Computed values

Y₈Cu₃Au₃Zn₂ (space group I4/mmm, no. 139) was studied in MACE-MPA-0 (machine-learned potential), where its enthalpy of formation equals -0.51 eV atom⁻¹. TiSb₄ (space group Cmmm, no. 65) was studied in DFT (PBEsol), where its enthalpy of formation equals -0.11 eV atom⁻¹. GaSi₃Sn₄Bi₄ (space group Cm, no. 8) was studied in DFT (PBEsol), where its enthalpy of formation equals 0.20 eV atom⁻¹. BaScCuSe3 (space group Cmcm) was studied in BEEF-vdW (remark: doubtful: it includes the strain energy of another functional's geometry), where its enthalpy of formation equals -1.51 eV atom⁻¹. TlO₄Br (space group Pnma, no. 62) was studied in MACE-MPA-0 (machine-learned potential), where its enthalpy of formation equals -0.24 eV atom⁻¹. Within DFT (PBEsol), silicon(IV) oxide (space group P2₁2₁2₁, no. 19) is found to have an enthalpy of formation of -2.85 eV atom⁻¹. When SiO2 (alpha quartz, P3121) is measured, the formation enthalpy is -910.94 kJ/mol. Zr₃IrRh₂Zn₃ (space group P-62m, no. 189) was studied in HSE06 hybrid DFT (remark: doubtful: it includes the strain energy of another functional's geometry), where its enthalpy of formation equals -0.72 eV atom⁻¹. YZrAs (space group P4/nmm, no. 129) was studied in r2SCAN meta-GGA, where its enthalpy of formation equals -1.15 eV atom⁻¹.